First-principles data

When HfNb3Al2C2 (hafnium niobium aluminum carbide) (space group P3m1) is calculated with r2SCAN, the mean Bader basin volume V_Bader of Hf is 13.8 Å³, the mean Bader basin volume V_Bader of Nb is 14.8 Å³, the mean Bader basin volume V_Bader of Al is 19.2 Å³ and the mean Bader basin volume V_Bader of C is 11.6 Å³.

When Na2Mg3H8 (sodium magnesium hydride) (space group C2/m) is calculated with r2SCAN, the mean Bader basin volume V_Bader of Na is 10.2 Å³, the mean Bader basin volume V_Bader of Mg is 5.8 Å³ and the mean Bader basin volume V_Bader of H is 15.1 Å³.